Simulation summary

amorphous In2O3, O atom (bonded to 4 In; 2.94 Å from the defect) at an O vacancy (charge +2; the missing O was bonded to 3 In; nearest metals In at 2.1 Å, In at 2.2 Å, In at 2.4 Å, In at 2.8 Å and In at 3.3 Å); HSE06 on r2SCAN geometries (remark: such values missed their lab check; a learned potential made the glass); ¹⁷O quadrupole coupling constant (C_Q): 2.82 MHz
gallium(III) nitride, Zn–vacancy complex (ZnGa–VGa), net magnetization 3 μB (q = -1), 2 μB (q = -2); DD-r2SCAN + one-dimensional multiphonon theory with HSE06 coupling (remark: the spin is unsure; the pair isn't bound at some charges; from an extrapolated curve; other routes probably dominate; such values missed their lab check badly, and real capture can be far faster); electron capture cross section by direct multiphonon emission at 300 K for the defect in charge state -1: 7.5e-24 cm²